{"formula": "Ba₂CrPuO₆", "sg": "Fm3̄m", "xc": "r2SCAN+U", "formation enthalpy [eV atom⁻¹]": -3.02}
{"formula": "Cs₃PrAc₂O₆", "sg": "C2/m", "xc": "r²SCAN", "formation enthalpy [eV atom⁻¹]": -2.72}